Simulation summary

When gaseous IrF3(NH2) (name: amidotrifluoroiridium) is calculated with ωB97M-V//ωB97X-D3(BJ) (remark: not checked against measurements; a ground state's spin is unsure; spin-contaminated), the adiabatic ionization energy is 10.34 eV. We ran PBE0-D3(BJ)//ωB97X-D3(BJ) on the reaction InH3(NH3)(g) + e⁻ → InH2(NH3)⁺(g) + H(g) + 2e⁻ (remark: not checked against measurements) and found that its thermochemical threshold energy at 0 K is 8.66 eV. When thermal ALD of IrAl on Al/Ir-terminated IrAl(110) from Ir(EtCp)(cod), then Al(C2H5)3 (doses: 10 Pa for 2 s then 100 Pa for 10 s, with 5 s purges, cod: 1,5-cyclooctadiene) is calculated with a mean-field microkinetic model on RPBE//rev-vdW-DF2 (worse than guessing on published processes) (remark: this model missed its lab check; the model has no sink for the precursor's carbon, so any that stays limits growth; no growth of IrAl, with solid C favoured; that may be false, as this functional puts deposition too far uphill), the net Al growth per cycle (100 °C) is 0.00 atoms/nm², the net Ir growth per cycle (100 °C) is 0.00 atoms/nm², the net Al growth per cycle (200 °C) is 0.00 atoms/nm², the net Ir growth per cycle (200 °C) is 0.00 atoms/nm², the net Al growth per cycle (300 °C) is 0.00 atoms/nm² and the net Ir growth per cycle (300 °C) is 0.00 atoms/nm². We ran BEEF-vdW on rescaled rev-vdW-DF2 geometries on Pt in place of one Nb atom 1.2 Å below the Si-terminated NbSi2(10-12) surface (remark: the same calculation in rev-vdW-DF2 missed its lab check on pure metals) and found that its substitution energy (Pt taken from solid Pt, Nb returned to solid Nb) is 0.20 eV and its segregation energy (from the like site 4.1 Å deep, negative if this site is favored) is -1.36 eV. We ran HSE06-D3(BJ)//r²SCAN+rVV10 on the reaction AcOH → OAc* + H* (by O-H scission; AcOH = acetic acid) on Cu2O(100) with 5.6 bridging OH/nm² (model of native copper oxide) (simulation cell cross-section 1.43 nm²) (remark: r2SCAN+rVV10 missed its lab check on barriers) and found that its activation barrier (from the adsorbed state) is 0.49 eV and its transition-state energy (relative to the separated reactants) is -0.40 eV. We ran rev-vdW-DF2 on Mo replacing one Si atom in the outermost atomic layer of the Si-terminated (112) surface of tetragonal MoSi2 and found that its height of Mo above the clean surface's top atoms is -0.23 Å, its displacement of Mo from the lattice site is 0.71 Å, its distance from Mo to the nearest Si is 2.39 Å, its distance from Mo to the nearest Mo is 2.54 Å, its Bader charge of Mo is 0.12 e and its largest displacement of a host atom is 0.55 Å. We ran B2GP-PLYP-D3(BJ)//ωB97X-D3(BJ) on gaseous Hf(NMe2)3(NEtMe) (name: tris(dimethylamido)(ethylmethylamido)hafnium) (remark: not checked against measurements) and found that its vertical ionization energy is 7.47 eV and its adiabatic ionization energy is 6.86 eV. We ran transition-state theory with Eckart tunneling on ωB97M-V//ωB97X-D3(BJ) on the gas-phase reaction Hf(CH3)2Cp2 + C6H5OH → Hf(OC6H5)(CH3)Cp2 + CH4 (second reactant: a molecular model of a phenolic hydroxyl; surface modeled: an oxidised carbon mask, or a resist) (remark: not checked against measurements) and found that its log10 of the reaction probability per collision (100 °C, high-pressure limit) is -10.8, its log10 of the reaction probability per collision (200 °C, high-pressure limit) is -10.2, its log10 of the reaction probability per collision (300 °C, high-pressure limit) is -9.8 and its log10 of the reaction probability per collision (400 °C, high-pressure limit) is -9.6. When the gas-phase dissociative electron attachment e⁻ + GaH(NH2) → GaH⁻ + NH2 is calculated with B2GP-PLYP-D3(BJ)//ωB97X-D3(BJ) (remark: not checked against measurements), the thermochemical threshold energy at 0 K is 2.15 eV. When the reaction O-[C4H12NSi]* + HfCp2Me2 → O-Hf(C5H5)2Me* + [C4H12NSi]Me (HfCp2Me2 = bis(cyclopentadienyl)dimethylhafnium) at a full inhibitor layer of bis(dimethylamino)dimethylsilane (bound by SiMe2(NMe2)2 + H* → SiC4H12N* + C2H7N; 2.1 per nm²) on a-SiO2 (4.1 OH/nm²) (1.45 nm² slab cell, gas phase at 10 Pa) is calculated with transition-state theory on HSE06-D3(BJ)//r²SCAN+rVV10 (remark: not checked against measurements; a higher saddle may lie on the way; from a constrained structure, not a true saddle; one patch of a glass that a learned potential made; the slab has a lower form; with estimated vibrations), the log10 of the rate constant of the reaction from the adsorbed state in s⁻¹ (250 °C) is -16.9. When thermal ALD Ru on Ru(0001), pulse sequence Ru(C5H5)(CO)2(C2H5) → H2O (doses: 10 Pa for 2 s then 100 Pa for 10 s, with 5 s purges) is calculated with a mean-field microkinetic model on r²SCAN+rVV10//rev-vdW-DF2 (worse than guessing on published processes) (remark: this model missed its lab check; the model has no sink for the precursor's carbon, so any that stays limits growth; no sign that the precursor is stable), the highest temperature of the ALD window (scanned from 50 to 400 °C) is 400 °C. When the gas-phase dissociative ionization e⁻ + tBu → Me2C=CH2⁺ + H + 2 e⁻ (parent molecule: tert-butyl radical) is calculated with PBE0-D3(BJ)//ωB97X-D3(BJ) (remark: not checked against measurements), the thermochemical threshold energy at 0 K is 10.48 eV. When the reaction [C2H3O2]* + Hf(MeCp)2Me2 → Me* + [C2H3O2]Hf(MeCp)2Me (Hf(MeCp)2Me2 = dimethylbis(methylcyclopentadienyl)hafnium) at a full inhibitor layer of acetic acid (bound by AcOH + NH2* → C2H3O2* + NH3; 4.3 per nm²), less one molecule per cell, on NH2/NH-terminated amorphous Si3N4 (4.3 NH2/nm², 4.3 NH/nm²) (simulation cell cross-section 1.16 nm²) is calculated with rev-vdW-DF2//r²SCAN+rVV10 (remark: not checked against measurements; from a constrained structure, not a true saddle; its edge-sharing tetrahedra may be unusually reactive; one patch of a glass that a learned potential made; the slab has a lower form), the transition-state energy (relative to the separated reactants) is 0.86 eV. We ran LAK on r²SCAN geometries on an O atom (bonded to 1 In and 2 Ga; 2.78 Å from the defect) at interstitial H (charge +1; as a hydroxyl; nearest metals Zn at 2.3 Å, Ga at 2.5 Å, In at 2.7 Å, Zn at 2.8 Å and Ga at 3.0 Å) in amorphous In-Ga-Zn oxide (In:Ga:Zn = 1:2:1) (remark: such values missed their lab check; a learned potential made the glass; includes a lasting rearrangement of the glass) and found that its quadrupole coupling C_Q of ¹⁷O is 4.29 MHz. We ran r²SCAN-D4//ωB97X-D3(BJ) on the gas-phase dissociative ionization e⁻ + MoO2Cl(OEt) → MoO2(OEt) + Cl⁺ + 2 e⁻ (remark: not checked against measurements) and found that its thermochemical threshold energy at 0 K is 17.48 eV. When CC(O)CC(CF3)O on Al-terminated θ-CuAl2(001) is calculated with rev-vdW-DF2 (remark: this method missed its lab check; the surface itself rearranges), the formation energy (against CH4(g), H2O(g), HF(g) and H2(g)) is 7.30 eV. We ran r²SCAN+rVV10 on an inhibitor layer of isopropanol (bound by iPrOH → C3H7O* + ½ H2) on clean W(110) surface (simulation cell cross-section 1.48 nm²) (remark: this method missed its lab check on layers' densities and losses) and found that its reaction energy per added molecule (from 0 to 0.7 per nm²) is -1.94 eV, its reaction energy per added molecule (from 0.7 to 1.3 per nm²) is -1.96 eV, its reaction energy per added molecule (from 1.3 to 2 per nm²) is -1.94 eV, its reaction energy per added molecule (from 2 to 2.7 per nm²) is -1.83 eV, its reaction energy per added molecule (from 2.7 to 3.4 per nm²) is -1.50 eV and its reaction energy per added molecule (from 3.4 to 4 per nm²) is -1.09 eV. We ran RPBE ΔSCF on r²SCAN+rVV10 geometries on an N atom (bonded to 2 C and Si) of intact adsorbed SiH3(NiPr2) on bare NiAl(110) (coverage 1.08 per nm²) (remark: not checked against measurements; partly dissociated, with a bond stretched by over 18%) and found that its core-level N 1s binding-energy shift (relative to N bonded to 2 C and Si in gaseous SiH3(NiPr2), after adding the adsorbate-free surface's work function) is -0.90 eV. When the insertion reaction Si(CH3)4 + SiH2 → CH3SiH2Si(CH3)2CH3 in the gas phase is calculated with transition-state theory with Eckart tunneling on ωB97M-V//ωB97X-D3(BJ) (remark: this method missed its lab check on rates; may be far slower at low pressure), the log10 of the rate constant in cm³ molecule⁻¹ s⁻¹ (100 °C, high-pressure limit) is -20.5, the log10 of the rate constant in cm³ molecule⁻¹ s⁻¹ (200 °C, high-pressure limit) is -19.1, the log10 of the rate constant in cm³ molecule⁻¹ s⁻¹ (300 °C, high-pressure limit) is -18.1 and the log10 of the rate constant in cm³ molecule⁻¹ s⁻¹ (400 °C, high-pressure limit) is -17.4. We ran HSE06 on a substitutional phosphorus dopant (P_Ge) in germanium (in the q = +1 charge state) and found that its on-site force constant of P (in any direction) is 11.3 eV/Å². When the reaction of H3PO4 with the Si(OH)2O(SiH2O)2 ring (a cluster representing strained SiO2) in water that breaks the Si–O bond of Si(OH)2-O (associative pathway, 3 additional explicit waters, etchant concentration 1 mol/L) is calculated with ωB97M-V/SMD//B3LYP-D4 (remark: this method missed its lab check), the Gibbs energy barrier at 25 °C (largest rise from the reactants or any minimum reached first) is 79.8 kJ/mol, the log10 of the Eyring rate per bond in s⁻¹ (25 °C, 1 mol/L of etchant) is -1.2 and the log10 of the second-order Eyring rate constant per bond in L mol⁻¹ s⁻¹ (25 °C, dilute limit) is -1.2. When the Σ9 (221)[1-10] symmetric tilt grain boundary in bcc Mo is calculated with r²SCAN (remark: not checked against measurements), the work of separation is 4.32 J/m². We ran ωB97X-D3(BJ) on gaseous AuCl(PF3)⁺ (doublet, cation of: chloro(trifluorophosphine)gold) and found that its zero-point energy is 0.320 eV, its lowest harmonic wavenumber is 20 cm-1 and its highest harmonic wavenumber is 1031 cm-1. When cubic cadmium telluride (F-43m) (sheared along [11-2] on (111), cell otherwise free to relax) is calculated with r²SCAN, the stiffness of the softest long-wavelength acoustic wave (at 45.5% shear strain) is 1.7 GPa. When the reaction MoI2* → MoI* + I* on Si-terminated Mo3Si(110) is calculated with rev-vdW-DF2 (remark: this method missed its lab check), the activation barrier from the adsorbed reactant is 0.50 eV. We ran HSE06 on magnesium replacing aluminum (Mg_Al) in α-aluminum oxide (R-3c) (charge +1, spin 1, about C1 symmetry, nucleus: Al with 6 O at 1.83 to 1.99 Å, 6.31 Å from the atom with the most spin) and found that its quadrupole coupling eQVzz/h of ²⁷Al is -2.52 MHz, its field-gradient asymmetry η is 0.49, its net spin on the atom (in its Voronoi cell) is -0.008 electrons, its net s spin on the atom (in its PAW sphere) is -0.003 electrons, its net p spin on the atom (in its PAW sphere) is -0.005 electrons and its net d spin on the atom (in its PAW sphere) is -0.002 electrons. We ran r²SCAN+rVV10//rev-vdW-DF2 on the reaction SiBr3Cl* → SiBr3* + Cl* on Si-terminated TaSi2(10-12) (remark: not checked against measurements) and found that its reaction energy (each species adsorbed separately) is -1.21 eV. When the reaction Al(N(CH3)2)(CH3)* → Al(N(CH3)2)* + CH3* on Al-terminated γ-TiAl(110) is calculated with harmonic transition-state theory on optB88-vdW//rev-vdW-DF2 (remark: the same calculation in rev-vdW-DF2 missed its lab check on barriers; only an estimate, as no saddle converged), the log10 of the forward rate constant in s⁻¹ (200 °C) is 2.9, the log10 of the forward rate constant in s⁻¹ (300 °C) is 4.6, the log10 of the forward rate constant in s⁻¹ (400 °C) is 5.8 and the log10 of the backward rate constant in s⁻¹ (300 °C, per site at unit coverages) is 11.7. We ran transition-state theory on r²SCAN+rVV10 on MoO2Cl2 adsorbed on a full inhibitor layer of (dimethylamino)trimethylsilane (bound by SiMe3(NMe2) + H* → SiC3H9* + C2H7N; 2.5 per nm²), less one molecule per cell, on amorphous Si2N2O with surface coverages of 1.7 nm⁻² for NH2, 3.4 nm⁻² for OH and 3.4 nm⁻² for NH (1.18 nm² slab cell, gas phase at 10 Pa) (remark: not checked against measurements; one patch of a glass that a learned potential made; the slab has a lower form; with estimated vibrations) and found that its log10 of the equilibrium fractional coverage by the intact molecule, ignoring reactions (400 °C) is -6.2. When a Ga atom (neighbours O at 1.80, 1.85, 1.86 and 1.87 Å; nearest metal Zn at 2.72 Å) in amorphous Ga-Zn oxide (Ga:Zn = 1:2) (defect-free, quenched sample 2) is calculated with r²SCAN ΔSCF (remark: not checked against measurements; a learned potential made the glass), the core-level Ga 2p binding-energy shift (relative to its element's mean in the defect-free film) is -0.61 eV. We ran a collision-limit estimate on PBE0-D3(BJ) on the gas-phase reaction InMe3(OMe2) → InMe3 + Me2O (remark: not checked against measurements) and found that its log10 of an upper bound on the high-pressure rate constant in s⁻¹ (200 °C) is 12.6. When the reaction SiHCl(g) → SiHCl* (addition to dangling bonds; the Si atom bridges the two sites) at two neighbouring top atoms (bare Si and bare Si) on otherwise H-saturated 4H-SiC(0001) (periodic surface cell, 0.98 nm²) is calculated with rev-vdW-DF2//r²SCAN+rVV10 (remark: not checked against measurements; its electronic state is in doubt), the reaction energy (from the separated reactants to the product) is -3.67 eV.